crystal; space group; method; V/N [Å3/atom]
HfVO4; Cmmm; PBEsol; 11.0